Formula; Space group; System; Theory; Remark; Result
rhombohedral AlAs7B3In3; R3m, #160; -; DFT (PBEsol); -; formation energy 0.17 eV atom⁻¹
tetragonal AgLaSi; I41md, #109; (001) biaxial strain, ε_∥ = +2.4%, ε_⊥ = 0; hybrid DFT (HSE06); -; lowest Γ-point phonon frequency excluding acoustic modes (imaginary reported as negative) 52.98 cm⁻¹
tetragonal AlGa2P3; I-4m2, #119; (001) biaxial strain, ε_∥ = +1.5%, ε_⊥ = 0; DSH; -; calculated direct band gap 2.532 eV
rhombohedral GaSTi2; R3m, #160; -; DFT (PBEsol); -; volume 15.7 Å^3/atom
tetragonal CuNb2; P4/nmm, #129; in the Nb2Au lattice; DFT (PBEsol); -; "phonon-induced electrical resistivity parallel to the basal plane at 300 K 32.99 μΩ cm; phonon contribution to the c-axis resistivity at 300 K 42.76 μΩ cm; electron-phonon interaction constant lambda 0.786; mean free path l_e of conduction electrons at 300 K 3.979 nm"
cubic Ca3InO; Pm-3m, #221; -; BEEF-vdW; without LO-TO splitting; highest Γ-point phonon frequency 255 cm⁻¹
hexagonal Ag3BMg; P63/mmc, #194; in the MgRh3B lattice; DFT (r2SCAN); -; "mean nearest-neighbour distance 2.265 Å; average Ag-site bond length (2 nearest neighbors) 2.128 Å"
cubic C2La6SiSn; Fm-3m, #225; -; HISS; -; volume 27.8 Å^3/atom
Sb2TlO4F; C2/m; -; DFT (PBEsol); without LO-TO splitting; highest Γ-point phonon frequency 483 cm⁻¹
ZrMo3S6Te2; P3m1; -; HSE06+D3(BJ); -; volume 19.1 Å^3/atom
trigonal CuGaSe2; P3m1, #156; -; DFT-LDA; -; "D(E) averaged from about 0.2 eV below to about 0.2 eV above E_F 0.179 states/eV per atom; mean magnitude of the group velocity on the Fermi surface 2.851 10⁵ m/s"
hexagonal ScSi2; P6/mmm, #191; -; DFT (PBEsol); -; formation energy -0.46 eV atom⁻¹